DFT results

ZnTe (100) on HgF<sub>2</sub> (100) by r²SCAN+rVV10 => work of interfacial separation 1.89 J/m2, minimum atom–atom distance between film and substrate 1.91 angstrom, interface dipole potential step ΔV -1.02 eV
LaRh (010) on hexagonal Co (10-10) by r²SCAN+rVV10 => work of interfacial separation 2.79 J/m2, minimum atom–atom distance between film and substrate 2.54 angstrom, Φ(film) − Φ(substrate) -2.02 eV
Pmn21 Cu2CdGeS4(110) on P63mc ZnO(10-10) by r²SCAN+rVV10 with HSE06 band edges => valence band lineup (film measured from the substrate) 1.27 eV, conduction band lineup (film measured from the substrate) 0.444 eV
HfGeTe<sub>4</sub> (010) on TiO<sub>2</sub> (112) [I4<sub>1</sub>/amd] by r²SCAN+rVV10 => work of interfacial separation 0.205 J/m2, minimum atom–atom distance between film and substrate 2.99 angstrom, interface dipole potential step ΔV -0.817 eV